| Crystal | Symmetry | Case | measured | Method | Result |
|---|---|---|---|---|---|
| Ni-Ga-Al compound Ni2GaAl | No. 123 | - | - | LDA | density of states within about 0.2 eV of the Fermi level 0.387 states/eV per atom; mean Fermi velocity 7.248 10⁵ m/s |
| Sc-Ti-Cu compound Sc2TiCu3 | No. 65 | keeping the Sc2TiPd3 lattice | - | PBEsol | density of states within about 0.2 eV of the Fermi level 1.119 states/eV per atom; spin polarisation near the Fermi level 22.99 %; largest spin moment on one atom 0.434 μB |
| yttrium copper germanide (Y2CuGe) | No. 38 | - | - | HSE06 | density of states within about 0.2 eV of the Fermi level 0.504 states/eV per atom; mean Fermi velocity 3.201 10⁵ m/s; shear modulus (Hill average) 50.97 GPa; Young's modulus (Hill average) 124.6 GPa; Poisson's ratio (Hill average) 0.222; longitudinal speed of sound in a polycrystal 4.997 km/s |
| Sr-Zn-Ga compound SrZn2Ga3 | No. 191 | - | - | HSEsol | density of states within about 0.2 eV of the Fermi level 0.337 states/eV per atom |
| Mg-Au-Ag compound Mg2AuAg | No. 225 | input structure in space group I4/mmm | - | HSE06 | density of states within about 0.2 eV of the Fermi level 0.236 states/eV per atom; mean Fermi velocity 14.68 10⁵ m/s |
| Ta-Ti-Mo compound TaTi2Mo5 | No. 139 | - | - | LDA (VWN) | density of states within about 0.2 eV of the Fermi level 0.925 states/eV per atom |
| calcium magnesium germanide (CaMg4Ge3) | No. 123 | - | - | vdW-DF-C09 | density of states within about 0.2 eV of the Fermi level 0.192 states/eV per atom |
| Mg-Sc-Ni compound Mg2Sc2Ni | No. 139 | biaxial ε∥ = +2%, (001) plane | - | OFR2 | density of states within about 0.2 eV of the Fermi level 0.528 states/eV per atom; energy relative to the unstrained cell 4.980 meV/atom; mean in-plane stress, positive in tension 2.157 GPa |
| NbS2 (niobium disulfide) | No. 166 | 1 GPa | - | LDA | density of states within about 0.2 eV of the Fermi level 0.620 states/eV per atom; mean Fermi velocity 4.304 10⁵ m/s |
| cubic lanthanum ferrite | - | - | LaFeO3 (Pnma): ordered moment = 4.6 μB (for Fe) | LAK | density of states within about 0.2 eV of the Fermi level 0.247 states/eV per atom; spin polarisation near the Fermi level -22.23 %; largest spin moment on one atom 3.978 μB |
| P-Ti3AlC | - | biaxial ε∥ = -1.2%, (001) plane | - | HSE06 | density of states within about 0.2 eV of the Fermi level 0.421 states/eV per atom; energy relative to the unstrained cell 5.331 meV/atom; mean in-plane stress, positive in tension -5.119 GPa |
| Pt-Cu-In compound Pt2CuIn | No. 65 | - | - | HSE06 | density of states within about 0.2 eV of the Fermi level 0.223 states/eV per atom; mean Fermi velocity 10.62 10⁵ m/s |